First-principles data

Formula; Symmetry; Case; Method; Remark; Result
bare anatase-phase TiO2 (101) substrate; -; C atom (bonded to 3 H and O) of intact adsorbed SiMe3(OMe), coverage 0.86 × 10¹⁴ cm⁻²; HSE06 ΔSCF on r²SCAN+rVV10 geometries; its lab check passed, but had no case like this; C 1s core-level binding energy (CLBE, from the surface's pre-adsorption vacuum level, aligned to one measured peak) 292.06 eV
SiO2 on Si3N4; -; "Si atom (bonded to 1 O at 1.64 Å and 3 N at 1.75 to 1.78 Å; 3.6 Å from the defect's centre; 1.6 Å into the amorphous Si3N4 from the interface) at an N vacancy with added Cl (charge +2; 1.9 Å into the amorphous SiO2 from the interface) in a stack"; HSE06 ΔSCF; "atoms' shifts narrowly missed their lab check; one small model of the interface; atoms move off their sites; the frozen core made Si's shifts 12% too large in test molecules"; Si 2p core-electron binding energy shift (ΔCEBE), zeroed at the interior average of the amorphous Si3N4 film without the defect 2.02 eV
isolated slab with 6 metal-atom layers built from bulk P21/c HfO2 in the (-111) orientation; -; with 2 H2O taken up on each face, doped with 1 Al for Hf and 1 interstitial H per 44 Å² cell, dopants in the outermost cation layer; PBEsol on r²SCAN+rVV10 geometries; "not checked against measurements; sensitive to the arrangement of H"; change in vacuum-level discontinuity on dopant incorporation (surface near the dopants minus remote surface) -0.19 eV
indium phosphide; -; In-site Be neighboring a P-on-In antisite defect (Be_In–P_In), charge -1, Cs symmetry, local vibrational mode: the 3rd highest of 13 found about its light atoms; PBEsol at r²SCAN's lattice; "further local modes may be missing; the cell may be too small"; harmonic vibrational frequency (64-site supercell, single k-point) 458 cm-1
amorphous oxide with a metal composition of In:Ga:Zn = 5:1:3; -; O atom (bonded to 1 In, 1 Ga and 2 Zn at 1.86 to 2.16 Å), pristine structure from quench run 5; LAK on r²SCAN geometries; "such values missed their lab check; a learned potential made the glass"; C_Q(¹⁷O) -1.98 MHz
adsorbate-free β-Ga2O3(010); -; "W atom (in F5W; bonded to 5 F, and to 2 O of the surface) of reacted WF6 (split into F5W (on Ga and O) and F (on Ga)), coverage 0.73 × 10¹⁴ cm⁻²"; r²SCAN ΔSCF on r²SCAN+rVV10 geometries; "not checked against measurements; the surface is metastable, as it has a lower form; other products may be lower; less sure for a transition metal in a compound"; W 4f7/2 XPS shift due to initial-state effects, relative to W with 6 bonded F neighbors in WF6 vapor -0.92 eV
germanium dangling bond with two Si back-bonds and one Ge back-bond near the SiO2/Si0.5Ge0.5(001) interface, Si0.5Ge0.5 relaxed; -; 0.5 Å into the Si0.5Ge0.5 from interface 2, total charge +1, reaction: Ge-H + H in a bond of the channel → bare Ge + H2; DFT (r2SCAN); "one path at one site in one model; the reactants have a lower arrangement; the same calculation in HSE06 missed its lab check"; "forward barrier height 0.92 eV; energy difference between final and initial states, E_f − E_i 0.05 eV"
free-standing single-layer hexagonal BN; -; recoil ejection of N from the surface, outermost N held by 3 N-B bonds to the surface, knocked at 50° to the outward normal with a random open azimuth, 21.58 eV recoil, single trajectory, 4.06 nm² slab cell, 0 K; r²SCAN molecular dynamics; -; "normal component of the N kinetic energy after 5.01 fs 8.84 eV; normal component of the N kinetic energy after 9.82 fs 7.81 eV; normal component of the N kinetic energy after 14.78 fs 6.24 eV; normal component of the N kinetic energy after 20.58 fs 4.45 eV; normal component of the N kinetic energy after 27.78 fs 2.63 eV; normal component of the N kinetic energy after 37.45 fs 1.41 eV"
surface reaction CF(ad) → C(ad) + F(ad) on Ru(0001) with coadsorbed nitrogen at 5.9 atoms/nm²; -; in-plane cell area 1.02 nm²; optB88-vdW//rev-vdW-DF2; not checked against measurements; energy change of the surface reaction, each species adsorbed on its own 0.42 eV
an N dangling bond (backed by two Si) near the interface of Si3N4 on the polar faces of Al0.25Ga0.75N; -; 5.5 Å into the amorphous Si3N4 from interface 1, the metal face, (0001), of Al0.25Ga0.75N against Si3N4, total charge 0, reaction: N• + H2 → N-H + H; DFT (r2SCAN); "one path at one site in one model; not checked against measurements"; ΔE(∞), reactants and products each at infinite separation 0.03 eV
dimolybdenum carbide; Pbcn; Li diffusion via vacancies, on the Mo site, paired with a V_Mo, axes a < c < b; optB86b-vdW on r²SCAN geometries; not checked against measurements; solute–vacancy binding enthalpy at 0 K (positive when the pair is bound) 0.32 eV
gaseous MnCp(C2Me2)(CO); -; name: (2-butyne)(carbonyl)(cyclopentadienyl)manganese; binary-encounter-Bethe (BEB) theory on Hartree-Fock orbitals with an ωB97M-V threshold; "not checked against measurements; a ground state's spin is unsure"; "total electron ionization cross section at 8 eV 0.374 Å²; total electron ionization cross section at 10 eV 1.08 Å²; total electron ionization cross section at 12 eV 2.35 Å²; total electron ionization cross section at 15 eV 4.30 Å²; total electron ionization cross section at 20 eV 9.10 Å²; total electron ionization cross section at 30 eV 16.9 Å²"
GaF3(01-12) at its fivefold site; -; reaction Ga(CO)* + 3 F* → Ga vacancy + GaF3(CO)(g) at a top Ga atom (originally bonded to 5 F), 2.01 nm² cell; rev-vdW-DF2//r²SCAN+rVV10; not checked against measurements; desorption energy of the volatile etch product 4.07 eV
F⁻ formation from gaseous WF4Cl2 by electron-induced ion-pair dissociation, leaving WF3Cl2⁺; -; -; CCSD(T)//ωB97X-D3(BJ); "not checked against measurements; some of this molecule's thresholds have a large triples correction"; thermochemical threshold at 0 K 9.79 eV
IGZO; P2/m; Ga-site Os (Os_Ga), Ga and Zn ordered in rows, charge 0, spin 3/2, about Cs symmetry, nucleus: O with 2 Ga at 1.87 to 2.14 Å and 2 Zn at 1.98 Å, 3.63 Å from the atom with the most spin; r²SCAN on HSE06 geometries; in a test radical the isotropic part was over 25% off the all-electron value; "isotropic part of the ¹⁷O hyperfine tensor -7.59 MHz; A_dip(¹⁷O) (A∥ = A_iso + 2A_dip) -0.89 MHz"
CdF2(111) surface; -; reaction Cd* + F* + C2H6(g) → Cd(C2H5)* + HF(g) at a top Cd atom (originally bonded to 7 F), surface area of 1.50 nm² per cell; RPBE//r²SCAN+rVV10; "not checked against measurements; a state may be metastable"; reaction energy of ligand uptake 2.13 eV
amorphous In-Zn oxide (In:Zn = 1:5); -; "Zn atom (bonded to 5 O; to 4 O without the defect; 2.36 Å from the defect) at interstitial H (charge -1; as a hydroxyl; nearest metals Zn at 2.4 Å, Zn at 2.4 Å, Zn at 2.6 Å, Zn at 2.8 Å and In at 2.9 Å)"; DFT (r2SCAN); "not checked against measurements; a learned potential made the glass; it may ionize in a larger cell; metals trap two of the electrons, and in HSE06 such forms are almost never as stable as charge +1; without the cell's charged background, about 0.2 eV higher per unit of positive charge; with the core hole its sign may differ"; "initial-state zinc 1s core-electron binding energy minus its mean value in the film without defects -0.06 eV; change in the atom's initial-state Zn 1s binding energy on introducing the defect 0.01 eV"
CF adsorbed on α-cristobalite SiO2(101) with 2.4 OSiMe3 and 2.4 OH per nm²; -; coverage 0.61 per nm², intact; HSE06-D3//r²SCAN+rVV10; "not checked against measurements; distant slab atoms move, so it may depend on the cell's size; one of several forms of this termination; at best metastable, as a reacted form is lower in r2SCAN+rVV10"; adsorption energy (negative if bound) -0.32 eV
gallium nitride; -; Ga-site Be neighboring interstitial F (Be_Ga–F_i), charge -1, spin 1/2, about Cs symmetry, nucleus: Ga with 4 N at 1.92 to 1.96 Å, 1.92 Å from the atom with the most spin, mean of 2 alike; DD-PBE0 on HSE06 geometries; the isotropic part lacks core polarization; "⁶⁹Ga isotropic hyperfine coupling -46.4 MHz; b(⁶⁹Ga) (axial hf term, A∥ = a + 2b) 0.97 MHz"
shorted MIM capacitor with a wurtzite Al0.86B0.14N(0001) dielectric and Ir(111) electrodes; -; film thickness: 8 cation planes, alloy order: zigzag minority-cation chains, electrodes: fcc Ir strained to the film, interfaces: abrupt, single domain, plane order: tail to head of P; r²SCAN+rVV10; not checked against measurements; "cation–anion polar displacement along the film normal in cation plane 7 0.55 Å; cation–anion polar displacement along the film normal in cation plane 8 0.58 Å"
Cl loss from Al(CH3)2Cl* to give Al(CH3)2* and Cl* on the Al-terminated (110) facet of Al3Ta already carrying 17.2 Al adatoms per nm²; -; in-plane cell area 1.4 nm²; RPBE//rev-vdW-DF2; -; "forward barrier E_a,fwd, referenced to the adsorbed reactant 0.26 eV; reverse activation barrier from the separately adsorbed products 0.20 eV; transition-state level on the energy profile, with the gas-phase reactant as zero 0.08 eV"
a shorted capacitor of wurtzite Al0.67Sc0.33N (0001) between Ti-ended TiN(111) electrodes; -; 8 cation planes thick, ordered alloy with zigzag chains of the rarer cation, rock-salt TiN strained to fit the film, abrupt single-domain model, with 1/3 H added for each outermost cation at its top interface, polarized toward the top interface, at the interface that the polarization points away from; r²SCAN+rVV10; "not checked against measurements; the electrode is strained by up to 5.6%"; "d_int (last cation plane of the film to first plane of the electrode) 2.46 Å; Δz_buckling (first electrode layer) 0.08 Å; areal charge density σ of the nearer electrode half from Bader analysis 5.79 e/nm²; avg. Bader charge, outermost film N -2.18 e; furthest extent of the film's nitrogen beyond its last cation layer towards the electrode 0.85 Å"
hydroxylated alpha-phase Al2O3 (0001) with 15.3 × 10¹⁴ bridging OH groups per cm²; -; "surface O atom (bonded to 2 Al, and to Hf of the adsorbate; level with the adsorbate-free surface's top heavy atom; one of 3 alike) beside the adsorbed product of the step O-H* + (O)2HfCl2* → (O)3HfCl* + HCl (earlier: HfCl4 binds at O-H and loses Cl as HCl, then the grafted group loses Cl as HCl to another O-H), coverage 0.73 × 10¹⁴ cm⁻²"; HSE06 ΔSCF on r²SCAN+rVV10 geometries; "its lab check passed, but had no case like this; the product may have lower forms"; XPS chemical shift of O 1s from the substrate component 0.18 eV
silver; Fm-3m; molybdenum replacing silver at the pure edge (1/2)⟨110⟩ dislocation, Burgers vector b = 1/2⟨110⟩, ξ = ⟨112⟩, glide on (111), linear defect density of 1 per 9.9 Å; DFT (PBEsol); -; "distance between Mo and its closest neighboring atom at the core 2.78 Å; q_Löwdin(Mo) at the dislocation core -0.32 e; lowest-energy site to core center distance 6.3 Å; excess Voronoi volume of its most stable site in the clean dislocation core -1.3 %"
the product complex of the gas-phase abstraction MoCp2Cl2 + H → MoCp2Cl + HCl; -; doublet; ωB97M-V//ωB97X-D3(BJ); not checked against measurements; enthalpy at 298 K with respect to the infinitely separated reactants -180.6 kJ mol⁻¹
non-crystalline Ga-Zn oxide of metal composition Ga:Zn = 1:2; -; "H atom (of a hydroxyl; nearest O at 0.971 and 2.42 Å; its O has Zn at 1.94 Å (which has 4 O), Zn at 2.04 Å (4 O), Zn at 2.14 Å (4 O)) at an O vacancy holding two H (charge +2; as one H on metal and a hydroxyl; the missing O was bonded to 1 Ga and 3 Zn; nearest metals Ga at 1.7 Å, Zn at 2.1 Å, Zn at 2.3 Å, Zn at 2.9 Å and Ga at 3.4 Å)"; LAK on r²SCAN geometries; "such values missed their lab check, which had only other elements; a learned potential made the glass"; "C_Q (e²qQ/h) of ²H 0.281 MHz; asymmetry parameter η of the electric field gradient tensor 0.06"
gaseous Ir(CO)2(NO); -; name: dicarbonyl(nitrosyl)iridium; G0W0@ωB97X-D3(BJ)//ωB97X-D3(BJ); not checked against measurements; "ionization energy of occupied level 1, counted from the highest, degenerate levels grouped 8.8 eV; ionization energy of occupied level 2, counted from the highest, degenerate levels grouped 9.2 eV; ionization energy of occupied level 3, counted from the highest, degenerate levels grouped 9.5 eV; ionization energy of occupied level 4, counted from the highest, degenerate levels grouped 9.7 eV; ionization energy of occupied level 5, counted from the highest, degenerate levels grouped 10.3 eV; ionization energy of occupied level 6, counted from the highest, degenerate levels grouped 16.2 eV"
perovskite (PbTiO3)_8 containing 1 substitutional Zr at Ti positions; -; P4mm, cell relaxed at zero pressure; r²SCAN+rVV10; "not checked against measurements; functionals give different forms of the perovskite cell"; "average Pb bond length 2.631 Å; shortest nearest-neighbour bond length at Pb sites 2.500 Å; effective coordination number of Pb 7.9; largest lead shift from the ideal position 0.54 Å; average Ti bond length 1.915 Å; shortest nearest-neighbour bond length at Ti sites 1.752 Å"
zinc-blende SiGe; F-43m; C on Si's site next to interstitial H, an ordered alloy, charge 0, C3v symmetry, local vibrational mode: the 2nd highest of 4, a bend or wag of H across its bond to C, 2-fold degenerate; DFT (r2SCAN); -; "harmonic vibrational frequency 940 cm-1; harmonic vibrational frequency (64-site supercell, single k-point) 937 cm-1; harmonic frequency with the defect's H replaced by D 704 cm-1; harmonic wavenumber ν̃ with the defect's carbon-12 atom replaced by carbon-13 938 cm-1"
molybdenum on Al sites in the RuAl(110) / Ta-terminated WC-type TaN(0001) coincidence interface; -; on the most strongly compressed Al site, 1.51 nm²/solute, 6:10 matched surface cells, rotated 24.7°, TaN strained by 1.6%/-0.5%; DFT (r2SCAN); "not checked against measurements; an idealized interface, with no sites tried inside the TaN"; segregation energy from substitutional solution in the RuAl bulk (negative when the solute is bound) 0.33 eV
reaction Ir(MeCp)(cod)* → Ir(cod)* + (MeCp)* on Ir(111) precovered with 5.6 NH per nm²; -; 1.61 nm² cell, cod: 1,5-cyclooctadiene; RPBE//rev-vdW-DF2; "the layer has a lower arrangement that the search missed; the search may have missed a lower arrangement of the layer; DFT didn't follow the whole path; the reactant is unbound in this method, so this means little"; forward barrier E_a,fwd, referenced to the adsorbed reactant 2.69 eV
non-crystalline In-Ga oxide of metal composition In:Ga = 3:1; -; "O atom (bonded to 3 In and 1 Ga; 2.66 Å from the defect) at an O vacancy holding two H (charge 0; as two H on metals; the missing O was bonded to 4 In; nearest metals In at 2.2 Å, In at 2.2 Å, In at 2.2 Å, In at 2.4 Å and In at 3.7 Å)"; DFT (r2SCAN); "not checked against measurements; a learned potential made the glass; with the core hole its sign may differ"; "initial-state oxygen 1s core-electron binding energy minus its mean value in the film without defects 0.55 eV; change in the atom's initial-state O 1s binding energy on introducing the defect 0.22 eV"